Simulation summary

Crystal  Symmetry  Case  Theory  Computed energy band gap [eV]
Pb5Sn2Se7  C2/m, #12  (010) surface plane, 13.4 Å thin film  DFT-HSE06  1.07